{"formula": "H₃PO₄-induced B–O bond rupture in aqueous solution for the borosilicate glass model BF₂-OSi(OH)₃", "case": "3 additional explicit waters, etchant concentration 1 mol/L, associative mechanism, alternative to the lowest-energy path located", "xc": "LC-ωPBE-D3(BJ)/SMD//B3LYP-D4", "remark": "this method missed its lab check; rough, as a constrained structure stands in for a saddle", "largest free energy barrier at 25 °C measured from the reactants or any preceding minimum [kJ/mol]": 81.9}